First-principles data

1. Tl5Nb2Cl12 (C2/m): r²SCAN+rVV10 calculated minimum direct energy gap 0.68 eV, bandgap calculated with spin–orbit coupling (SOC) 0.66 eV
2. (N₂H₅)(N₅) (hydrazinium pentazolate) (P2₁/c, #14): HSE06 calculated minimum direct energy gap 6.79 eV, bandgap calculated with spin–orbit coupling (SOC) 6.74 eV
3. Cd₂Mn(PO₄)₂ (P1̄, #2): HSE06 calculated minimum direct energy gap 3.44 eV
4. pirquitasite (silver zinc tin sulfide) (I4̄, #82): HSE06 calculated minimum direct energy gap 1.64 eV, bandgap calculated with spin–orbit coupling (SOC) 1.63 eV, calculated minimum direct band gap with spin-orbit coupling 1.63 eV
5. CoGeOS (P21/m): HSE06 calculated minimum direct energy gap 1.22 eV
6. K6SnBr8 (R-3): HSE06 calculated minimum direct energy gap 4.32 eV, bandgap calculated with spin–orbit coupling (SOC) 4.12 eV, calculated minimum direct band gap with spin-orbit coupling 4.20 eV
7. BaCuP (P63/mmc): HSE06 calculated minimum direct energy gap 0.69 eV, bandgap calculated with spin–orbit coupling (SOC) 0.29 eV, calculated minimum direct band gap with spin-orbit coupling 0.68 eV
8. YPoI (Pmmn, #59): HSE06 calculated minimum direct energy gap 1.66 eV, bandgap calculated with spin–orbit coupling (SOC) 0.98 eV, calculated minimum direct band gap with spin-orbit coupling 1.08 eV
9. C10H6Cl6HgN2 (P-4b2): HSE06 calculated minimum direct energy gap 4.37 eV, bandgap calculated with spin–orbit coupling (SOC) 4.10 eV, calculated minimum direct band gap with spin-orbit coupling 4.32 eV
10. Rb2HgAuI6 (C2/m): HSE06 calculated minimum direct energy gap 0.79 eV, bandgap calculated with spin–orbit coupling (SOC) 0.64 eV
11. Fe₂IrBr₈ (Cm, #8): r²SCAN+U+rVV10 calculated minimum direct energy gap 0.94 eV, bandgap calculated with spin–orbit coupling (SOC) 0.87 eV
12. Sb₂P₅O₁₆ (Pc, #7): HSE06 calculated minimum direct energy gap 2.17 eV, bandgap calculated with spin–orbit coupling (SOC) 1.41 eV
13. NaGdRe₄O₁₆·4H₂O (P4̄n2, #118): HSE06 calculated minimum direct energy gap 5.81 eV, bandgap calculated with spin–orbit coupling (SOC) 5.72 eV
14. MnMo₂F₁₂ (P1̄, #2): HSE06 calculated minimum direct energy gap 2.34 eV
15. IrV₂S₆ (P1̄, #2): HSE06 calculated minimum direct energy gap 1.31 eV, bandgap calculated with spin–orbit coupling (SOC) 1.27 eV
16. Cs2UI5Br (Cm): r²SCAN+U calculated minimum direct energy gap 1.59 eV, bandgap calculated with spin–orbit coupling (SOC) 1.25 eV
17. RbTl2IF2 (P21/m): HSE06 calculated minimum direct energy gap 3.77 eV, bandgap calculated with spin–orbit coupling (SOC) 3.33 eV, calculated minimum direct band gap with spin-orbit coupling 3.43 eV
18. Sc₂HfVO₆ (R3, #146): HSE06 calculated minimum direct energy gap 3.05 eV, bandgap calculated with spin–orbit coupling (SOC) 2.90 eV
19. ordered Sr₃BiSb₀.₅P₀.₅ (P2₁/c, #14): HSE06 calculated minimum direct energy gap 1.05 eV, bandgap calculated with spin–orbit coupling (SOC) 0.79 eV, calculated minimum direct band gap with spin-orbit coupling 0.79 eV
20. CuSc₂SbO₆ (R3, #146): r2SCAN calculated minimum direct energy gap 1.30 eV, bandgap calculated with spin–orbit coupling (SOC) 1.12 eV
21. NaBaPuCl₆ (P3̄1c, #163): r²SCAN+rVV10 calculated minimum direct energy gap 1.15 eV, bandgap calculated with spin–orbit coupling (SOC) 0.98 eV
22. K₂AgCr₂O₈·2H₂O (P1̄, #2): HSE06 calculated minimum direct energy gap 2.32 eV
23. Ca₅N₂Se₂ (C2/m, #12): HSE06 calculated minimum direct energy gap 2.10 eV, bandgap calculated with spin–orbit coupling (SOC) 2.09 eV
24. C₁₂H₂₂N₂O₂S₂ (P1̄, #2): HSE06 calculated minimum direct energy gap 5.43 eV, bandgap calculated with spin–orbit coupling (SOC) 5.40 eV